Simulation summary

| compound | case | theory | remark | result |
|---|---|---|---|---|
| Mo(N(CH3)2)4 adsorbed on Mo(321) precovered with 10.8 NH per nm² | 1.67 nm² cell | RPBE//rev-vdW-DF2 | the same calculation in rev-vdW-DF2 missed its lab check on clean surfaces | ΔE_ads (negative for stable adsorption) 0.37 eV |
| Si2H6 adsorbed on Si-terminated CoSi2(111) precovered with 3.4 acac per nm² | 1.49 nm² cell, acac: acetylacetonate | optB88-vdW//rev-vdW-DF2 | the same calculation in rev-vdW-DF2 missed its lab check on clean surfaces; the layer has a lower arrangement that the search missed | ΔE_ads (negative for stable adsorption) -0.39 eV |
| SiHCl3 adsorbed on Co/Si-terminated CoSi(100) precovered with 3.2 Me-amd per nm² | 1.56 nm² cell, Me-amd: N,N'-dimethylacetamidinate | RPBE//rev-vdW-DF2 | the same calculation in rev-vdW-DF2 missed its lab check on clean surfaces; the layer has a lower arrangement that the search missed | ΔE_ads (negative for stable adsorption) 0.05 eV |
| HCl at Al-terminated ZrAl3(110) (D0₂₃ phase) | - | RPBE//rev-vdW-DF2 | the same calculation in rev-vdW-DF2 missed its lab check | ΔE_ads (negative for stable adsorption) -0.04 eV |
| adsorbed I atom on the Si-terminated (112) surface of tetragonal MoSi2 carrying 2.4 preadsorbed (CH3)3CN per nm² | 1.65 nm² cell | optB88-vdW//rev-vdW-DF2 | the same calculation in rev-vdW-DF2 missed its lab check on clean surfaces | ΔE_ads (negative for stable adsorption) -2.57 eV |
| AlClF2 adsorbate on the Al/Ru-terminated RuAl(110) facet | - | rev-vdW-DF2 | this method missed its lab check; some starts fell apart, so it may be short-lived | ΔE_ads (negative for stable adsorption) -2.02 eV; formation energy referenced to solid Al and gas-phase HCl, HF and H2 -5.51 eV |
| SiH3Cl adsorbed on Si-terminated MnP-type RhSi(011) (axes b < a < c) precovered with 15.2 F per nm² | 1.58 nm² cell | RPBE//rev-vdW-DF2 | the same calculation in rev-vdW-DF2 missed its lab check on clean surfaces; the surface itself rearranges; the layer rearranges into a lower form than its reference; an adsorbed state may be short-lived; the layer has a lower arrangement that the search missed; may include a further rebuilding of the surface; the layer is metastable | ΔE_ads (negative for stable adsorption) 0.12 eV |
| hexafluoroacetylacetone (enol) adsorbed on GaN(0001), with NH2 on three in four of the top Ga atoms and NH3 on the rest | coverage 0.95 per nm², intact | ωB97M-V//r2SCAN+rVV10 | not checked against measurements; the slab has an unscreened polarization field; at best metastable, as a reacted form is lower in r2SCAN+rVV10 | binding energy to the surface (negative if bound) -0.73 eV |
| H2O2 adsorbed on Rh(111) precovered with 3.0 PF3 per nm² | 1.01 nm² cell | rev-vdW-DF2 | this method missed its lab check on clean surfaces | ΔE_ads (negative for stable adsorption) -0.68 eV |
| CH3* on Ir(211) at an acac precoverage of 1.6 nm⁻² | 1.82 nm² cell, acac: acetylacetonate | optB88-vdW//rev-vdW-DF2 | the same calculation in rev-vdW-DF2 missed its lab check on clean surfaces; the layer has a lower arrangement that the search missed; the search may have missed a lower arrangement of the layer | ΔE_ads (negative for stable adsorption) -2.53 eV |
| SiH3CH3 on the Si/Ti-terminated C54 TiSi2(131) surface (a < b < c setting) | - | optB88-vdW//rev-vdW-DF2 | the same calculation in rev-vdW-DF2 missed its lab check | ΔE_ads (negative for stable adsorption) -1.09 eV; ΔE_form with CH4, SiH4 and H2 gases as the energy reference -0.85 eV |
| Si3H8/Si-terminated TaSi2(10-12) with an F precoverage of 15.7 nm⁻² | 1.53 nm² cell | r2SCAN+rVV10//rev-vdW-DF2 | the same calculation in rev-vdW-DF2 missed its lab check on clean surfaces; the surface itself rearranges; the layer rearranges into a lower form than its reference; an adsorbed state may be short-lived; it may split as it lands; the layer has a lower arrangement that the search missed; the search may have missed a lower arrangement of the layer; may include a further rebuilding of the surface | ΔE_ads (negative for stable adsorption) -0.53 eV |
| CH3CHCH2* on ScSi(010) (Sc/Si termination, cell with c < a < b) | - | r2SCAN+rVV10//rev-vdW-DF2 | the same calculation in rev-vdW-DF2 missed its lab check | ΔE_ads (negative for stable adsorption) -0.90 eV; E_form using CH4 gas and H2 gas as references 2.27 eV |
| NbF5/Si-terminated NbSi2(10-12) with an I precoverage of 5.2 nm⁻² | 1.53 nm² cell | optB88-vdW//rev-vdW-DF2 | the same calculation in rev-vdW-DF2 missed its lab check on clean surfaces | ΔE_ads (negative for stable adsorption) -0.72 eV |
| SiMe3Cl adsorbed on hydroxylated monoclinic ZrO2(001), with 7.5 bridging OH per nm² | coverage 0.93 per nm², intact | HSE06-D3//r2SCAN+rVV10 | not checked against measurements; at best metastable, as a reacted form is lower in r2SCAN+rVV10 | binding energy to the surface (negative if bound) -0.74 eV |
| Pt(MeCp)Me3 adsorbed on hydroxylated monoclinic HfO2(001), with 7.6 bridging OH per nm² | coverage 0.95 per nm², intact | HSE06-D3//r2SCAN+rVV10 | not checked against measurements | binding energy to the surface (negative if bound) -1.01 eV |
| Si2Cl6 on Ge(100)-(2×1) with each dimer atom capped by a single H | coverage 0.78 per nm², intact | rev-vdW-DF2//r2SCAN+rVV10 | not checked against measurements | binding energy to the surface (negative if bound) -0.44 eV |
| AlMe2(OiPr) adsorbed on fluorinated anatase TiO2(101), with 5.2 terminal F and 5.2 bridging F per nm² | coverage 0.86 per nm², intact | RPBE-D3//r2SCAN+rVV10 | not checked against measurements; counts from the monomer, though the vapour can be largely dimers | binding energy to the surface (negative if bound) -1.38 eV |
| Al(C2H5)3/Al-terminated Al3Ti(110) with an F precoverage of 12.9 nm⁻² | 1.4 nm² cell | RPBE//rev-vdW-DF2 | the same calculation in rev-vdW-DF2 missed its lab check on clean surfaces; the surface itself rearranges; the search may have missed a lower arrangement of the layer; may include a further rebuilding of the surface | ΔE_ads (negative for stable adsorption) -0.06 eV |
| CH3/Ru(10-15) with 7.4 CH3 nm⁻² preadsorbed | 1.35 nm² cell | RPBE//rev-vdW-DF2 | the same calculation in rev-vdW-DF2 missed its lab check on clean surfaces | ΔE_ads (negative for stable adsorption) -0.84 eV; ΔE_ads relative to the clean surface (positive = weaker adsorption) 1.28 eV |
| WF6 + bare diamond(100)-(2×1) symmetric-dimer system | coverage 0.99 per nm², intact | RPBE-D3//r2SCAN+rVV10 | the same calculation in r2SCAN+rVV10 missed its lab check; at best metastable, as a reacted form is lower in r2SCAN+rVV10 | binding energy to the surface (negative if bound) -0.27 eV |
| C2H2 adsorbate on the CoAl(110) slab with mixed Al–Co termination and a pre-existing adlayer of 4.4 AlCl units per nm² | 0.91 nm² cell | r2SCAN+rVV10//rev-vdW-DF2 | the same calculation in rev-vdW-DF2 missed its lab check on clean surfaces; the slab's lower magnetic state isn't used | ΔE_ads (negative for stable adsorption) -3.54 eV; ΔE_ads relative to the clean surface (positive = weaker adsorption) -0.06 eV |
| TaCl5 adsorbed on hydroxylated wurtzite ZnO(0001), with 5.6 bridging OH per nm² | coverage 0.92 per nm², intact | HSE06-D3//r2SCAN+rVV10 | not checked against measurements; the slab has an unscreened polarization field; at best metastable, as a reacted form is lower in r2SCAN+rVV10; a bond of the surface opens | binding energy to the surface (negative if bound) -4.49 eV |
| NiCl2 adsorbed on Ni/Si-terminated NiSi(111) precovered with 7.8 Ni per nm² | 1.16 nm² cell | optB88-vdW//rev-vdW-DF2 | the same calculation in rev-vdW-DF2 missed its lab check on clean surfaces; it may split as it lands | ΔE_ads (negative for stable adsorption) -4.38 eV |